Computed values

[AM05] Al4PAs2Sb (P-42m), +2.4% uniaxial strain along [110], other dimensions held: calculated VBM–CBM gap = 0.54 eV
[DFT (r2SCAN)] RbK2InCl4 (P2/m), -0.75% biaxial strain in the (001) plane (remark: without LO-TO splitting): ω_max(Γ) = 151 cm^-1